| Formula | Space group | Method | Result |
|---|---|---|---|
| Cl3HTl2 | P-1 | r2SCAN+rVV10 | effective mass of electrons 0.61 m0 |
| Ba2IrO6Pa | Fm-3m | r²SCAN | formation energy per atom -2.87 eV atom⁻¹ |